Simulation summary

formula	symmetry	case	method	remark	result
amorphous Ga2O3 (a-Ga2O3)	-	O atom (bonded to 3 Ga at 1.86 to 1.92 Å) (the lower in coupling of 2 such), defect-free quenched configuration #7	LAK on r2SCAN geometries	such values missed their lab check; a learned potential made the glass	nuclear quadrupole coupling constant C_Q of ¹⁷O 6.20 MHz
Si3H8* → SiH3SiH2* + SiH3* over RhSi(011) in the MnP structure type (b < a < c), Si-terminated, carrying 12.6 Si/nm²	-	A = 1.58 nm²	optB88-vdW//rev-vdW-DF2	the same calculation in rev-vdW-DF2 missed its lab check on clean surfaces' barriers; the search may have missed a lower arrangement of the layer	E_a from the adsorbed reactant 0.85 eV; E_a of the reverse step, with the products adsorbed apart as the reference 1.81 eV; transition-state energy referenced to the vapour-phase reactant 0.15 eV
amorphous In-Zn oxide (In:Zn = 1:3)	-	Zn atom (bonded to 4 O; 3.05 Å from the defect) at interstitial H (charge -1; as H on metal; nearest metals Zn at 1.6 Å, In at 1.9 Å, Zn at 2.7 Å, Zn at 3.0 Å and Zn at 3.1 Å)	LAK on r2SCAN geometries	such values missed their lab check; a learned potential made the glass; usually not the lowest form at this charge	⁶⁷Zn quadrupolar coupling constant C_Q 25.1 MHz
amorphous In-Zn oxide (In:Zn = 1:2)	-	O atom (bonded to 2 In and 2 Zn; 2.97 Å from the defect) at an O vacancy holding one H (charge +1; as H on metal; the missing O was bonded to 2 In and 2 Zn; nearest metals Zn at 2.0 Å, In at 2.1 Å, Zn at 2.1 Å, In at 2.5 Å and Zn at 2.9 Å)	r²SCAN	not checked against measurements; a learned potential made the glass; without the cell's charged background, about 0.2 eV higher per unit of positive charge; with the core hole its sign may differ	initial-state chemical shift of the O 1s binding energy from its mean in the defect-free film -0.01 eV; O 1s BE shift (initial state only, same atom, defective minus pristine) 0.04 eV
Ru(acac)3 adsorbed on Al-terminated RuAl(100) precovered with 1.9 CH3CH(CH2)CH3 per nm²	-	1.61 nm² cell, acac: acetylacetonate	rev-vdW-DF2	this method missed its lab check on clean surfaces	adsorption energy E_ads (negative = bound) -3.66 eV; adsorption energy difference from the bare surface (positive if weaker) -0.18 eV
the reaction Al(N(CH3)2)(Me-amd)* → Al(N(CH3)2)* + Me-amd* on Al-terminated NiAl(100)	-	Me-amd: N,N'-dimethylacetamidinate	RPBE//rev-vdW-DF2	-	E_a from the adsorbed reactant 0.14 eV
a single Al adatom at a B step (with a triangular microfacet), with Ta in every second site of its edge, of Al(111)	-	-	transition-state theory on PBEsol with r2SCAN+rVV10's prefactor	the same calculation in r2SCAN+rVV10 missed its lab check on barriers; the added element's arrangement is assumed; only a scale, as the barrier is under 3 kT	single-path rate of terrace migration by hopping at 25 °C 2.3e+12 s⁻¹; single-path rate of terrace migration by hopping at 100 °C 2.3e+12 s⁻¹; single-path rate of terrace migration by hopping at 250 °C 2.4e+12 s⁻¹; single-path rate of terrace migration by hopping at 400 °C 2.5e+12 s⁻¹
MoF5* dissociation to MoF4* + F* on C2H5/Mo(110) with 3.6 C2H5 species/nm²	-	A = 1.12 nm²	harmonic transition-state theory on optB88-vdW//rev-vdW-DF2	the same calculation in rev-vdW-DF2 missed its lab check on clean surfaces' barriers; may be too fast, as any rise to the separated fragments isn't counted	common logarithm of the reaction probability per surface collision from the gas phase at 300 °C, layer blocking not included 0.0
bare (111) surface of cubic bixbyite Y2O3	-	C atom (in C2H5S; bonded to 2 H, C and S) of reacted EtSH (split into C2H5S (on Y) and H (on O)), adsorbate coverage of 0.52 per nm²	PBEsol ΔSCF on r2SCAN+rVV10 geometries	its lab check passed, but had no case like this; other products may be lower	C 1s core-level binding energy (CLBE, from the surface's pre-adsorption vacuum level, aligned to one measured peak) 290.18 eV
silicon-I	-	C_Si–Cr_i, overall spin moment 5 μB when the defect charge is +1, 4 μB when it is 0, metastable arrangement when it is 0	HSE	the pair isn't bound at some charges; a lower electronic state isn't ruled out; such values missed their lab check	Franck–Condon energy E_FC in final charge state +1, from the ground-state geometry of initial charge state 0 0.09 eV; Huang-Rhys parameter for charge state +1, from the relaxed geometry of charge state 0 3.8; effective harmonic phonon energy of the q = +1 potential energy curve in the +1/0 configuration coordinate diagram 25 meV; Franck–Condon energy E_FC in final charge state 0, from the ground-state geometry of initial charge state +1 0.06 eV; Huang-Rhys parameter for charge state 0, from the relaxed geometry of charge state +1 2.8; effective harmonic phonon energy of the q = 0 potential energy curve in the +1/0 configuration coordinate diagram 22 meV
4H-SiC(0001) slab with one OH adsorbed on every first-layer Si atom	-	band of the O-H stretch of hydrogen-bonded OH bonded to Si (the highest in wavenumber of 3 such; 3 modes per cell) at the reacting site after the step O-H* + HfCl4 → O-HfCl3* + HCl, simulation cell of 1.0 nm²	r2SCAN+rVV10	an idealized termination; the product may have lower forms; rough for a hydrogen-bonded group	anharmonic wavenumber estimated from a Morse potential 3476 cm⁻¹
monoclinic HfO2	P21/c	La on Hf's site next to S on O's site, charge 0, spin 1/2, on the O site with 3 Hf at a mean 2.08 Å, about C1 symmetry, nucleus: S with 2 O at 2.32 to 2.55 Å, 3 Hf at 2.45 to 2.74 Å and 1 La at 2.94 Å, part of the defect and with the most spin	HSE	this charge is never the stable one	C_Q(³³S) -30.5 MHz; EFG asymmetry parameter η 0.11; net spin within the atom's Voronoi cell 0.549 electrons; s contribution to the site's PAW-sphere spin magnetisation 0.015 electrons; net p-electron spin within the atom's projector augmented-wave sphere 0.358 electrons; d contribution to the site's PAW-sphere spin magnetisation 0.005 electrons
F⁻ attack on a SiH2(GeH3)-GeH3 cluster representing SiGe with Si–Ge bond rupture in aqueous medium	-	no additional explicit H2O molecules, 1 mol/L etchant, associative route	ωB97M-V/SMD//B3LYP-D4	this method missed its lab check; with so few waters the separated reactants lie too high, so the etchant seems too reactive	ΔE_elec of the reactant complex vs. separated reactants -2.9 kJ mol⁻¹; electronic energy ΔE of the addition intermediate referenced to the free reactants -57.0 kJ mol⁻¹; ΔE_elec of the product complex vs. separated reactants -35.5 kJ mol⁻¹
near-interface N vacancy in Si3N4/Si(111)	-	0.8 Å from interface 1 in a-Si3N4, coordinated by 3 Si	HSE	one site in one model; a metastable level; this method missed its lab check	vertical (Franck–Condon) transition level from charge state 0 to -1, above E_V of Si 1.13 eV; relaxation energy after the vertical transition from charge 0 to -1 0.15 eV; vertical (Franck–Condon) transition level from charge state -1 to 0, above E_V of Si 0.83 eV; relaxation energy after the vertical transition from charge -1 to 0 0.15 eV; total mass-weighted displacement, 0/-1 1.0 amu^½ Å
H2O* → OH* + H* on Ru(0001) already carrying 11.8 × 10¹⁴ F adatoms/cm²	-	A = 1.02 nm²	optB88-vdW//rev-vdW-DF2	not checked against measurements	ΔE_rxn (species adsorbed separately) 1.66 eV
α-cristobalite SiO2(101) with 4.9 single Si-OH groups per nm²	-	reaction O-SiH2Me* + O3 → O-SiH2(OOOMe)* (oxidant's insertion; following O-H* + SiH3Me → O-SiH2Me* + H2; the grafted Si is bonded to one O of the surface), surface supercell of 1.63 nm²	transition-state theory on r2SCAN+rVV10	not checked against measurements; a lower path may exist; one determinant describes ozone poorly	common logarithm of the barrier-crossing frequency per free site, in s⁻¹, from the gas at 1 Torr and 100 °C -4.3; common logarithm of the barrier-crossing frequency per free site, in s⁻¹, from the gas at 1 Torr and 200 °C -3.0; common logarithm of the barrier-crossing frequency per free site, in s⁻¹, from the gas at 1 Torr and 300 °C -2.2; common logarithm of the barrier-crossing frequency per free site, in s⁻¹, from the gas at 1 Torr and 400 °C -1.6; log10 of the rate constant in s⁻¹ from the adsorbed state at 100 °C 2.1; log10 of the rate constant in s⁻¹ from the adsorbed state at 200 °C 4.0
amorphous oxide with a metal composition of In:Ga:Zn = 1:4:1	-	O atom (bonded to 2 Ga and 1 Zn; 2.89 Å from the defect) at an O vacancy (charge 0; the missing O was bonded to 3 Ga; nearest metals Ga at 1.5 Å, Ga at 1.7 Å, Ga at 2.5 Å, Ga at 3.3 Å and Ga at 3.5 Å)	LAK on r2SCAN geometries	such values missed their lab check; a learned potential made the glass	nuclear quadrupole coupling constant C_Q of ¹⁷O 4.01 MHz
hydroxylated hexagonal La2O3(0001), with 10.0 OH per nm²	-	surface O atom (bonded to H and 3 La; 0.3 Å below the adsorbate-free surface's top heavy atom) beside the adsorbed product of the step O-H* + TaCl5 → O-TaCl4* + HCl, coverage 0.83 per nm²	HSE06 ΔSCF on r2SCAN+rVV10 geometries	its lab check passed, but had no case like this; one of several forms of this termination; the surface is metastable, as it has a lower form; the substrate's O line converged slowly; the product may have lower forms; a little less sure, as it converged slowly	O 1s binding energy shift relative to the substrate peak 2.13 eV
erbium-doped ZrO2 in the polar Pca2_1 phase, Er on 6.25% of cation sites with compensating V_O on 1.56% of O sites	-	-2% biaxial strain relative to the polar phase's (001) plane, lowest-energy orientation for this phase, one Zr30Er2O63 SQS cell	r2SCAN+rVV10	not checked against measurements; 4f levels left out	calculated band-gap energy (counting any defect levels) 3.75 eV
H interstitial near the amorphous Y2O3/amorphous SiO2 interface	-	a-Y2O3, 5.6 Å from interface 2, bonding 1 O + 1 Y (charge +1) / 4 Y (charge -2)	HISS	one site in one model; a metastable level in HSE06; the H stays a proton, with its electrons on the stack's own atoms; its depth differs with its charge; the same calculation in HSE06 missed its lab check	(0/-1) charge transition level above the VBM of amorphous Y2O3 2.28 eV
2H-aluminum nitride	-	Zr_Al–H_i, charge -1, spin 1/2, about Cs symmetry, nucleus: Al with 4 N at 1.81 to 1.90 Å, 3.23 Å from the atom with the most spin, mean of 2 alike	PBEsol on HSE06 geometries	the isotropic part lacks core polarization	²⁷Al isotropic hyperfine coupling constant 63.3 MHz; b(²⁷Al) = (A_∥ − A_iso)/2 2.28 MHz
α-Al2O3	R-3c	Hf on Al's site next to a vacancy of O, in its lowest form at each charge	HSE	the spin is unsure; the supercell may bias an open shell's anisotropy; not checked against measurements	Fermi level above E_V at which the stable charge state changes between 0 and -1, for a hydrostatic volume change of -1.5% 6.628 eV; Fermi level above E_V at which the stable charge state changes between 0 and -1, for a hydrostatic volume change of +1.5% 6.519 eV; ε(0/-1) − E_VBM at -2% biaxial (001) strain 6.652 eV; ε(0/-1) − E_VBM at +2% biaxial (001) strain 6.309 eV; ε(0/-1) − E_VBM for the lowest-energy orientation under [100] uniaxial stress at -1% strain 6.568 eV; ε(0/-1) − E_VBM for the lowest-energy orientation under [100] uniaxial stress at +1% strain 6.505 eV
cyclo[C(CH3)(SiCl)CHCHCHCH]* → (MeCp)* + SiCl* on the Si-terminated HfSi(210) surface (axes b < c < a)	-	-	harmonic transition-state theory on rev-vdW-DF2	this method missed its lab check on barriers; a lower path, on which other bonds change too, may exist	lg(k_fwd/s⁻¹) at 200 °C 6.4; lg(k_fwd/s⁻¹) at 300 °C 7.6; lg(k_fwd/s⁻¹) at 400 °C 8.4; 300 °C reverse rate constant per site at unit coverages, log10(k/s⁻¹) 4.2
pre-reactive complex for the protonolysis reaction RhCl3 + CH3SH → Rh(CH3S)Cl2 + HCl in the gas phase	-	in the singlet electronic state	r2SCAN-D4//ωB97X-D3(BJ)	not checked against measurements; a ground state's spin is unsure	ΔH(298 K) relative to separated reactants -153.7 kJ mol⁻¹
zinc-blende indium phosphide	-	Be_In–Si_In, lowest-energy configuration for each charge state	r²SCAN	-	algebraically smallest eigenvalue of P_ij, the elastic dipole tensor, in the 0 charge state (positive if the crystal expands) -17.9 eV; second-largest principal component of the elastic dipole tensor for charge state 0 (positive if the defect expands the lattice) -17.8 eV; largest principal value of the elastic dipole tensor in charge state 0 (positive for lattice expansion) -17.2 eV
bare GaN(10-10) surface	-	ordered monolayer of the carboxylic acid C12H22O2 (R-COOH → RCOO* + H*, R = undec-10-enyl, H* on a surface anion), surface density 2.43 molecules per nm², 2 in each cell	rev-vdW-DF2	-	tail gauche bond count 0 per cell; average number of bonds to the surface 2 per molecule; average adsorbate–substrate bond length d(O–Ga) 1.99 Å
amorphous oxide with a metal composition of In:Ga:Zn = 5:1:6	-	O atom (bonded to 2 In and 3 Zn; to 1 In and 3 Zn without the defect; 2.98 Å from the defect) at an O vacancy (charge 0; the missing O was bonded to 4 Zn; nearest metals Zn at 1.5 Å, Zn at 1.6 Å, Zn at 1.7 Å, Zn at 2.9 Å and Zn at 3.2 Å)	r²SCAN	such values missed their lab check; a learned potential made the glass	nuclear quadrupole coupling constant C_Q of ¹⁷O -2.78 MHz; EFG asymmetry parameter η 0.56
polar Pca2₁ phase of HfO2 with 3.12 cat.% Sc and 3.12 cat.% V	-	stress-free, Hf30ScVO64 SQS supercell, one configuration	r2SCAN+rVV10	-	theoretical density 10.161 g/cm³; effective polar vibrational mode frequency 294 cm⁻¹
perovskite BaTiO3 with 4 Nd for Ba and 4 Al for Ti in 8 formula units	-	one quasi-random cell, stress-free, space group Cc, pseudocubic axes a ≤ b ≤ c	DFT-LDA	not checked against measurements; includes local shifts around the defects	average Ti polar off-centering along a 0.001 Å; average polar displacement of Ti along b 0.001 Å; polar displacement parallel to c averaged over titanium sites 0.007 Å; polarization P from ionic displacements and formal charges 1.7 μC/cm2
aqueous SiF3-OSiH3 + HF reaction (Si–O cleavage, SiO2 cluster model)	-	etchant 1 mol dm⁻³, 1 additional explicit solvent water, associative mechanism	DLPNO-CCSD(T)/CBS//B3LYP-D4 plus ωB97M-V/SMD solvation	this method missed its lab check; no saddle was found, so a constrained structure stands in for it	relative Gibbs energy of TS3 (Si-O scission, 25 °C, separated reactants = 0) 35.2 kJ mol⁻¹
anatase (titanium dioxide)	-	Co_Ti center, charge -1, spin 2, about Cs symmetry, nucleus: Co with 6 O at 1.88 to 2.09 Å, part of the defect and with the most spin	HSE	-	net spin within the atom's Voronoi cell 3.211 electrons; s contribution to the site's PAW-sphere spin magnetisation 0.001 electrons; net p-electron spin within the atom's projector augmented-wave sphere 0.011 electrons; d contribution to the site's PAW-sphere spin magnetisation 3.168 electrons
a shorted capacitor of polar (Pca21) HfO2 (001) between Ti-ended TiN(111) electrodes	-	8 cation planes thick, rock-salt TiN strained to fit the film, abrupt single-domain model, polarization counted from cubic fluorite, with 1/2 O removed and 1/2 F added for each outermost cation at its top interface, polarized toward the top interface, at the interface that the polarization points away from	r2SCAN+rVV10	not checked against measurements	d_int (last cation plane of the film to first plane of the electrode) 2.77 Å; electrode rumpling (first atomic layer) 0.17 Å; total Bader charge in the interface-side half of the electrode slab 6.35 e/nm²; average net charge on the film's outermost oxygen atoms from Bader analysis -1.40 e; z(outermost O) − z(outermost cations) in the film (z pointing outward) 1.66 Å